Within r²SCAN+U shifted to the HSE06 gap, monoclinic Fe₄(PO₄)₃(OH)₃ (space group No. 15) is found to have a long-wavelength limit of the optical refractive index n_∞ of 1.84, an optical permittivity ε_opt of 3.38, a refractive index at 589 nm of 1.90, an optical birefringence (λ → ∞) of 0.038, a refractive-index anisotropy at 589 nm of 0.045 and an Abbe coefficient of 18. monoclinic CsHoGeSe₃ (space group No. 11) was studied in r²SCAN+rVV10 shifted to the HSE06 gap, where its long-wavelength limit of the optical refractive index n_∞ equals 2.57, its optical permittivity ε_opt equals 6.63, its refractive index at 589 nm equals 3.04, its optical birefringence (λ → ∞) equals 0.450, its refractive-index anisotropy at 589 nm equals 1.264 and its energy at which direct absorption first reaches 1 per micrometre equals 1.68 eV. Within r²SCAN shifted to the HSE06 gap, tetragonal NaBiWTeO₈ (space group No. 82) is found to have a long-wavelength limit of the optical refractive index n_∞ of 2.10, an optical permittivity ε_opt of 4.39, a refractive index at 589 nm of 2.16, an optical birefringence (λ → ∞) of 0.023, a refractive-index anisotropy at 589 nm of 0.024 and an Abbe coefficient of 24. triclinic Na₂Mg(SO₄)₂·16H₂O (space group No. 2) was studied in r²SCAN+rVV10 shifted to the HSE06 gap, where its long-wavelength limit of the optical refractive index n_∞ equals 1.44, its optical permittivity ε_opt equals 2.08, its refractive index at 589 nm equals 1.45, its optical birefringence (λ → ∞) equals 0.007, its refractive-index anisotropy at 589 nm equals 0.007 and its Abbe coefficient equals 86. monoclinic magnesium perchlorate (space group No. 14) was studied in r²SCAN shifted to the HSE06 gap, where its long-wavelength limit of the optical refractive index n_∞ equals 1.59, its optical permittivity ε_opt equals 2.52, its refractive index at 589 nm equals 1.60, its optical birefringence (λ → ∞) equals 0.018, its refractive-index anisotropy at 589 nm equals 0.018 and its Abbe coefficient equals 77. rhombohedral sodium thallium aluminum fluoride NaTl₂Al₃F₁₂ (space group No. 166) was studied in r²SCAN shifted to the HSE06 gap, where its long-wavelength limit of the optical refractive index n_∞ equals 1.54, its optical permittivity ε_opt equals 2.38, its refractive index at 589 nm equals 1.56, its optical birefringence (λ → ∞) equals 0.005, its refractive-index anisotropy at 589 nm equals 0.006 and its Abbe coefficient equals 48. Within r²SCAN+U+rVV10 shifted to the HSE06 gap, rhombohedral magnesium manganese iodide MgMn₃I₈ (space group No. 166) is found to have a long-wavelength limit of the optical refractive index n_∞ of 2.14, an optical permittivity ε_opt of 4.59, a refractive index at 589 nm of 2.22, an optical birefringence (λ → ∞) of 0.052, a refractive-index anisotropy at 589 nm of 0.063 and an Abbe coefficient of 20. Within r²SCAN+rVV10 shifted to the HSE06 gap, orthorhombic C₄H₉NO₃ (space group No. 19) is found to have a long-wavelength limit of the optical refractive index n_∞ of 1.59, an optical permittivity ε_opt of 2.54, a refractive index at 589 nm of 1.61, an optical birefringence (λ → ∞) of 0.094, a refractive-index anisotropy at 589 nm of 0.100 and an Abbe coefficient of 68. Within r²SCAN shifted to the HSE06 gap, Cs2SrV2O7 (space group C2/c) is found to have a long-wavelength limit of the optical refractive index n_∞ of 1.81, an optical permittivity ε_opt of 3.28, a refractive index at 589 nm of 1.85, an optical birefringence (λ → ∞) of 0.088, a refractive-index anisotropy at 589 nm of 0.094 and an Abbe coefficient of 31. Within r²SCAN+rVV10 shifted to the HSE06 gap, monoclinic lithium praseodymium promethium telluride Li₃PrPm₂Te₆ (space group No. 12) is found to have a long-wavelength limit of the optical refractive index n_∞ of 2.80, an optical permittivity ε_opt of 7.87, a refractive index at 589 nm of 3.29, an optical birefringence (λ → ∞) of 0.116, a refractive-index anisotropy at 589 nm of 0.223 and an energy at which direct absorption first reaches 1 per micrometre of 2.54 eV. monoclinic AgSbAsO₆ (space group No. 15) was studied in r²SCAN shifted to the HSE06 gap, where its long-wavelength limit of the optical refractive index n_∞ equals 2.35, its optical permittivity ε_opt equals 5.53, its refractive index at 589 nm equals 3.69, its optical birefringence (λ → ∞) equals 0.545, its refractive-index anisotropy at 589 nm equals 2.918 and its energy at which direct absorption first reaches 1 per micrometre equals 2.05 eV. Within r²SCAN+rVV10 shifted to the HSE06 gap, monoclinic C₁₆H₁₇N (space group No. 4) is found to have a long-wavelength limit of the optical refractive index n_∞ of 1.73, an optical permittivity ε_opt of 2.98, a refractive index at 589 nm of 1.76, an optical birefringence (λ → ∞) of 0.098, a refractive-index anisotropy at 589 nm of 0.110 and an Abbe coefficient of 27. monoclinic LiEu₂Al(CN₂)₄ (space group No. 15) was studied in r²SCAN shifted to the HSE06 gap, where its long-wavelength limit of the optical refractive index n_∞ equals 1.92, its optical permittivity ε_opt equals 3.69, its refractive index at 589 nm equals 2.06, its optical birefringence (λ → ∞) equals 0.591, its refractive-index anisotropy at 589 nm equals 0.700 and its energy at which direct absorption first reaches 1 per micrometre equals 2.34 eV. Within r²SCAN shifted to the HSE06 gap, monoclinic potassium calcium iridium oxide K₃Ca₂IrO₆ (space group No. 12) is found to have a long-wavelength limit of the optical refractive index n_∞ of 2.10, an optical permittivity ε_opt of 4.40, a refractive index at 589 nm of 1.64, an optical birefringence (λ → ∞) of 0.267, a refractive-index anisotropy at 589 nm of 1.127 and an energy at which direct absorption first reaches 1 per micrometre of 1.75 eV. 27R-silicon carbide was studied in r²SCAN shifted to the HSE06 gap, where its long-wavelength limit of the optical refractive index n_∞ equals 2.50, its optical permittivity ε_opt equals 6.25, its refractive index at 589 nm equals 2.57, its optical birefringence (λ → ∞) equals 0.040, its refractive-index anisotropy at 589 nm equals 0.047 and its Abbe coefficient equals 31. In the lab, SiC (3C, F-43m) shows an electronic permittivity of 6.52 (index squared extrapolated to zero photon energy, refractive index extrapolation). In the lab, SiC (hexagonal (synthetic moissanite), P63mc) shows a size of the birefringence of 0.043 (single crystal, at 589 nm). In the lab, SiC (wurtzite, P63mc) shows a refractive index of 2.654. Within r²SCAN+rVV10 shifted to the HSE06 gap, Cu2GaAlTe4 (space group I-42m) is found to have a long-wavelength limit of the optical refractive index n_∞ of 3.04, an optical permittivity ε_opt of 9.23, a refractive index at 589 nm of 3.54, an optical birefringence (λ → ∞) of 0.103, a refractive-index anisotropy at 589 nm of 0.122 and an energy at which direct absorption first reaches 1 per micrometre of 1.25 eV. Within r²SCAN+rVV10 shifted to the HSE06 gap, PdTeSe3 (space group P-1) is found to have a long-wavelength limit of the optical refractive index n_∞ of 4.14, an optical permittivity ε_opt of 17.1, a refractive index at 589 nm of 3.93, an optical birefringence (λ → ∞) of 0.809, a refractive-index anisotropy at 589 nm of 1.183 and an energy at which direct absorption first reaches 1 per micrometre of 0.89 eV. Na3NbBr7 (space group Cm) was studied in r²SCAN+rVV10 shifted to the HSE06 gap, where its long-wavelength limit of the optical refractive index n_∞ equals 1.84, its optical permittivity ε_opt equals 3.37, its refractive index at 589 nm equals 1.88, its optical birefringence (λ → ∞) equals 0.068, its refractive-index anisotropy at 589 nm equals 0.082 and its energy at which direct absorption first reaches 1 per micrometre equals 1.67 eV. monoclinic cesium mercury bromide CsHgBr₃ (space group No. 15) was studied in r²SCAN+rVV10 shifted to the HSE06 gap, where its long-wavelength limit of the optical refractive index n_∞ equals 2.01, its optical permittivity ε_opt equals 4.05, its refractive index at 589 nm equals 2.16, its optical birefringence (λ → ∞) equals 0.042, its refractive-index anisotropy at 589 nm equals 0.046 and its energy at which direct absorption first reaches 1 per micrometre equals 2.51 eV. monoclinic yttrium iron chromium oxide Y₂FeCrO₆ (space group No. 14) was studied in r²SCAN+U shifted to the HSE06 gap, where its long-wavelength limit of the optical refractive index n_∞ equals 2.15, its optical permittivity ε_opt equals 4.62, its refractive index at 589 nm equals 2.22, its optical birefringence (λ → ∞) equals 0.047, its refractive-index anisotropy at 589 nm equals 0.057 and its Abbe coefficient equals 19. monoclinic C₁₀H₁₆Cl₂N₂O₄ (space group No. 14) was studied in r²SCAN+rVV10 shifted to the HSE06 gap, where its long-wavelength limit of the optical refractive index n_∞ equals 1.75, its optical permittivity ε_opt equals 3.07, its refractive index at 589 nm equals 1.84, its optical birefringence (λ → ∞) equals 0.318, its refractive-index anisotropy at 589 nm equals 0.448 and its energy at which direct absorption first reaches 1 per micrometre equals 3.31 eV. Within r²SCAN shifted to the HSE06 gap, monoclinic calcium copper tungsten oxide Ca₂CuWO₆ (space group No. 14) is found to have a long-wavelength limit of the optical refractive index n_∞ of 2.14, an optical permittivity ε_opt of 4.60, a refractive index at 589 nm of 2.23, an optical birefringence (λ → ∞) of 0.048, a refractive-index anisotropy at 589 nm of 0.064 and an Abbe coefficient of 16. orthorhombic bismuth oxyfluoride (space group No. 57) was studied in r²SCAN shifted to the HSE06 gap + SOC, where its long-wavelength limit of the optical refractive index n_∞ equals 2.16, its optical permittivity ε_opt equals 4.67, its refractive index at 589 nm equals 2.23, its optical birefringence (λ → ∞) equals 0.119, its refractive-index anisotropy at 589 nm equals 0.133 and its Abbe coefficient equals 24. Measurements on BiOF (zavaritskite, P4/nmm) find a refractive index of 2.213 (at 589 nm). Within r²SCAN+U shifted to the HSE06 gap, monoclinic lithium cobalt manganese oxide Li₃CoMnO₅ (space group No. 12) is found to have a long-wavelength limit of the optical refractive index n_∞ of 2.21, an optical permittivity ε_opt of 4.90, a refractive index at 589 nm of 2.31, an optical birefringence (λ → ∞) of 0.196, a refractive-index anisotropy at 589 nm of 0.228 and an Abbe coefficient of 18.